Simulation summary

With HSE06-D3(BJ)//r2SCAN+rVV10, we obtain for a neutral Be atom on Al's site in clean (112̄0) surface of AlN (1.07 nm² cell) (remark: r2SCAN+rVV10 missed its lab check; includes a rearrangement of the surface) a ΔE_seg from layer 5 to the surface layer (negative = favourable) of -1.53 eV, a segregation energy from the fifth atomic layer to the second atomic layer (negative if favourable) of -0.47 eV and a segregation energy from the fifth atomic layer to the fourth atomic layer (negative if favourable) of -0.11 eV.